compound & symmetry & theory & remark & energy of formation [eV/atom] \\
\hline
F$_{4}$LaLi & P4/mmm & RPA@r2SCAN & doubtful: it includes the strain energy of another functional's geometry & -3.79 \\